Computed values

compound, space group, theory, remark, volume [Å^3/atom]
C4Nb6TaV, No. 156, hybrid DFT (HSE06), -, 13.5
Cd2Mg2Se5Zn, No. 44, PET-OMat-S (machine-learned potential), -, 27.4
BrCsIRb, No. 123, DFT-PBEsol, -, 48.5
In3KP2Te2, No. 115, N12, -, 32.8
MnNa2Se4Si, No. 81, MACE-MPA-0+D3(BJ) (machine-learned potential), doubtful: it relaxed to a cell whose proportions differ from the given one's by over 8%, 23.9
Al3Ga2P5, No. 8, rSCAN, -, 20.5
Sr2UCdO6, Fm-3m, DFT (r2SCAN), -, 15.5
Co2O3, No. 206, vdW-DF-C09, -, 8.7